{"formula": "hydroxylated monoclinic ZrO2(-111), with 4.5 bridging OH per nm²", "case": "reaction C2H5O* + H2 → EtOH + H* at a full inhibitor layer of ethanol (bound by EtOH + OH* → C2H5O* + H2O; 4.5 per nm²), 1.33 nm² cell, gas at 10 Pa", "xc": "transition-state theory on rev-vdW-DF2//r2SCAN+rVV10", "remark": "r2SCAN+rVV10 missed its lab check on layers' densities and losses", "Arrhenius activation energy of the reaction from the adsorbed state at 250 °C [eV]": 1.31, "common logarithm of the forward reaction rate coefficient (per second, from the adsorbed state) at 250 °C": -1.6, "decadic logarithm of the reverse reaction rate constant, k in s⁻¹, at 250 °C": 10.2, "E_A (Arrhenius) for volatile product desorption at 250 °C [eV]": 0.88, "250 °C desorption rate constant of the gaseous product, as log10(k/s⁻¹)": 8.4, "log10 γ (γ = reaction probability per collision) at 250 °C": -16.9}
{"formula": "ruthenium (0001) surface with an ordered (2×2) oxygen adlayer in hcp hollows at 1/4 monolayer coverage", "case": "reaction Hf(NMe2)4 → C8H23HfN4* + H* (by C-H scission, on the surface's metal atoms; Hf(NMe2)4 = tetrakis(dimethylamido)hafnium) at a full inhibitor layer of aniline (bound by aniline → C6H6N* + ½ H2; 4.0 per nm²), less one molecule per cell,, cell footprint 1.76 nm², gas pressure set to 10 Pa", "xc": "transition-state theory on r2SCAN+rVV10", "remark": "not checked against measurements; with estimated vibrations", "Arrhenius activation energy of the reaction from the adsorbed state at 250 °C [eV]": 0.82, "log10 of the pre-exponential factor for the reaction from the adsorbed state in s⁻¹ at 250 °C": 9.7, "common logarithm of the forward reaction rate coefficient (per second, from the adsorbed state) at 250 °C": 1.8, "decadic logarithm of the reverse reaction rate constant, k in s⁻¹, at 250 °C": 12.2, "log10 γ (γ = reaction probability per collision) at 250 °C": -7.0}
{"formula": "bare W-terminated WC(0001)", "case": "reaction Hf(NMe2)4 → C8H23HfN4* + H* (by C-H scission; Hf(NMe2)4 = tetrakis(dimethylamido)hafnium) at a full inhibitor layer of (dimethylamino)trimethylsilane (bound by SiMe3(NMe2) → SiC4H12N* + CH3*; 1.1 per nm²), cell footprint 0.88 nm², gas pressure set to 10 Pa", "xc": "transition-state theory on r2SCAN+rVV10", "remark": "not checked against measurements; from a constrained structure, not a true saddle; with estimated vibrations", "Arrhenius activation energy of the reaction from the adsorbed state at 250 °C [eV]": 0.48, "log10 of the pre-exponential factor for the reaction from the adsorbed state in s⁻¹ at 250 °C": 8.3, "common logarithm of the forward reaction rate coefficient (per second, from the adsorbed state) at 250 °C": 3.7, "log10 γ (γ = reaction probability per collision) at 250 °C": -6.7}
{"formula": "clean W(110)", "case": "reaction Mo(cht)(CO)3 → Mo(cht)(CO)2* + CO* (Mo(cht)(CO)3 = tricarbonyl(cycloheptatriene)molybdenum) at a full inhibitor layer of butanal (bound by butanal → C4H7O* + ½ H2; 4.0 per nm²), cell footprint 1.48 nm², gas pressure set to 10 Pa", "xc": "transition-state theory on r2SCAN+rVV10", "remark": "not checked against measurements; from a constrained structure, not a true saddle; the inhibitors move aside, over an unknown barrier; with estimated vibrations", "Arrhenius activation energy of the reaction from the adsorbed state at 250 °C [eV]": 1.48, "log10 of the pre-exponential factor for the reaction from the adsorbed state in s⁻¹ at 250 °C": 9.7, "common logarithm of the forward reaction rate coefficient (per second, from the adsorbed state) at 250 °C": -4.5, "decadic logarithm of the reverse reaction rate constant, k in s⁻¹, at 250 °C": -0.9, "log10(forward TOF / s⁻¹) at 250 °C, without the back reaction": -13.9}